Simulation summary

Ba1 Bi2 Ca2 O1 Sr1 [I4mm] was studied in DFT-PBEsol, where its c13 equals 21.58 GPa, its c33 equals 59.74 GPa, its c44 equals 20.42 GPa, its Hill-averaged Poisson ratio equals 0.232, its longitudinal sound speed in the polycrystalline material equals 3.567 km/s and its polycrystalline transverse sound velocity equals 2.106 km/s. Cd3 In1 La6 [Pmm2] (at the lattice parameters of La6Tl3In) was studied in DFT-r2SCAN, where its theoretical VBM–CBM gap equals 0.0 eV. Within DFT (LDA), ordered Cd0.5Mg0.5S0.5Te0.5 [Pmm2] is found to have a theoretical VBM–CBM gap of 0.9 eV. Within DFT-HSE06, Al1 As1 Ga1 N1 [Pmc21] is found to have a theoretical minimum direct band gap of 0.727 eV.